DFT results

amorphous Ge20Sb13Te67
functional: r2SCAN+rVV10
remark: a learned potential made the glass; this method failed its lab check; its conductivities tend to be low
600 K thermal conductivity by the Allen-Feldman (AF) method: 0.157 W/m-K

non-crystalline Ge–Te–Se (6 at.% Ge, 83 at.% Te and 11 at.% Se)
functional: r2SCAN+rVV10
remark: a learned potential made the glass; this method failed its lab check; its conductivities tend to be low
100 K thermal conductivity by the Allen-Feldman (AF) method: 0.133 W/m-K
150 K thermal conductivity by the Allen-Feldman (AF) method: 0.137 W/m-K
200 K thermal conductivity by the Allen-Feldman (AF) method: 0.138 W/m-K
250 K thermal conductivity by the Allen-Feldman (AF) method: 0.139 W/m-K
400 K thermal conductivity by the Allen-Feldman (AF) method: 0.140 W/m-K
500 K thermal conductivity by the Allen-Feldman (AF) method: 0.140 W/m-K

amorphous Ge20As19Te61
functional: r2SCAN+rVV10
remark: a learned potential made the glass; this method failed its lab check; its conductivities tend to be low
Allen–Feldman (AF) thermal conductivity at T = 300 K: 0.139 W/m-K
thermal diffusivity κ/(ρc) at 300 K: 0.114 mm²/s

non-crystalline Si₀.₃₃₇C₀.₆₆₃:H (5 at.% H, 2.462 g/cc)
functional: r2SCAN+rVV10
remark: a learned potential made the glass; this method failed its lab check; its conductivities tend to be low
600 K thermal conductivity by the Allen-Feldman (AF) method: 1.26 W/m-K

non-crystalline Ga–Ge–Te–Se (25 at.% Ga, 28 at.% Ge, 14 at.% Te and 33 at.% Se)
functional: r2SCAN with HSE06's shift
remark: a learned potential made the glass; this method failed a lab check: Tauc gap, between like materials
calculated optical band gap (Tauc): 0.876 eV

amorphous Zr54Hf38Ba8 oxide
functional: r2SCAN+rVV10
remark: a learned potential made the glass; this method failed its lab check; its conductivities tend to be low
Allen–Feldman (AF) thermal conductivity at T = 300 K: 0.843 W/m-K
thermal diffusivity κ/(ρc) at 300 K: 0.347 mm²/s

amorphous As37Se46Te17
functional: r2SCAN+rVV10
remark: a learned potential made the glass
vibrational specific heat (harmonic, T = 100 K): 0.211 kJ/(kg K)
vibrational specific heat (harmonic, T = 150 K): 0.247 kJ/(kg K)
vibrational specific heat (harmonic, T = 200 K): 0.264 kJ/(kg K)
vibrational specific heat (harmonic, T = 250 K): 0.273 kJ/(kg K)
vibrational specific heat (harmonic, T = 300 K): 0.278 kJ/(kg K)
vibrational specific heat (harmonic, T = 400 K): 0.283 kJ/(kg K)

non-crystalline Ge–P–Se–S (8 at.% Ge, 7 at.% P, 54 at.% Se and 31 at.% S)
functional: r2SCAN+rVV10
remark: a learned potential made the glass
vibrational specific heat (harmonic, T = 500 K): 0.398 kJ/(kg K)
vibrational specific heat (harmonic, T = 600 K): 0.402 kJ/(kg K)

a-Ni–Ta–Si (68 at.% Ni, 5 at.% Ta and 27 at.% Si)
functional: r2SCAN meta-GGA
remark: a learned potential made the glass; not converged
300 K thermopower: 3.6 uV/K

amorphous Ta52Ga26Ti22 oxide
functional: r2SCAN+rVV10
remark: a learned potential made the glass; this method failed its lab check; its conductivities tend to be low
100 K thermal conductivity by the Allen-Feldman (AF) method: 0.388 W/m-K
150 K thermal conductivity by the Allen-Feldman (AF) method: 0.527 W/m-K
200 K thermal conductivity by the Allen-Feldman (AF) method: 0.627 W/m-K
250 K thermal conductivity by the Allen-Feldman (AF) method: 0.700 W/m-K
400 K thermal conductivity by the Allen-Feldman (AF) method: 0.825 W/m-K
500 K thermal conductivity by the Allen-Feldman (AF) method: 0.867 W/m-K

non-crystalline Ge–Te–Se (35 at.% Ge, 31 at.% Te and 34 at.% Se)
functional: r2SCAN+rVV10
remark: a learned potential made the glass
density: 4.901 g/cm3
elastic modulus: 21.028 GPa
CN_avg: 2.693
average bond length d_avg: 2.521 Å
ΔE_f: -0.071 eV per atom

non-crystalline Ge–Te–Se (20 at.% Ge, 38 at.% Te and 42 at.% Se)
functional: r2SCAN+rVV10
remark: a learned potential made the glass
static dielectric constant: 21.0

amorphous B50N50 at 2.735 g/cm³
functional: r2SCAN+rVV10
remark: a learned potential made the glass
mean Born charge of B: 2.21 e
mean Born charge of N: -2.21 e

non-crystalline SiAlOx (Si:Al = 71:29)
functional: r2SCAN+rVV10
remark: a learned potential made the glass; this method failed its lab check; its conductivities tend to be low
Allen–Feldman (AF) thermal conductivity at T = 300 K: 0.931 W/m-K
thermal diffusivity κ/(ρc) at 300 K: 0.523 mm²/s

amorphous Ta61Zr39 oxide
functional: r2SCAN+rVV10
remark: a learned potential made the glass; this method failed its lab check; its conductivities tend to be low
Allen–Feldman (AF) thermal conductivity at T = 300 K: 0.771 W/m-K
thermal diffusivity κ/(ρc) at 300 K: 0.337 mm²/s

amorphous B69Al26Si5 oxynitride with 18% N
functional: r2SCAN with HSE06's shift
remark: a learned potential made the glass
calculated optical band gap (Tauc): 5.936 eV
refractive index at 633 nm: 1.580